First-principles data

LuCu2ScS4 (P3m1) was studied in HSEsol, where its computed smallest direct gap equals 2.63 eV, its ρ_calc equals 5.34 g/cm³ and its energy relative to competing phases equals 5 meV per atom.
MgTiF6 (R-3) (no spin) was studied in DFT-r2SCAN, where its formation enthalpy equals -3.77 eV per atom.
CuBrCl8 (P1) was studied in DFT-PBE, where its V/N equals 38.8 Å3/atom.
Cs2CaYBr6 (P-3m1) was studied in DFT-HSE06, where its computed smallest direct gap equals 1.59 eV.